Computed values

Crystal & Symmetry & Method & ΔE_g(ZPR) [meV] & Band gap renormalization at 300 K relative to the static lattice [meV] & Temperature derivative of the energy gap around 300 K [meV/K] \\
\hline
Na₂Po & Fm3̄m, No. 225 & PBEsol's harmonic phonons, and in part a learned potential's expansion of a structure that it relaxed and DFT didn't & -84 & -230 & -0.624 \\